First-principles data

a C dangling bond (backed by three Si) with added H near the interface of nitrided SiO2 on the polar faces of 4H-SiC, 1.0 Å into the 4H-SiC from interface 2, the C face, (000-1), of 4H-SiC against nitrided SiO2 | DFT (r2SCAN) (remark: one site in one model; a lower structure may be missing; the same calculation in HSE06 missed its lab check) | passivation reaction energy (negative if exothermic) exchanging atoms with H2 molecules (Fermi level at mid-gap of 4H-SiC): -1.94 eV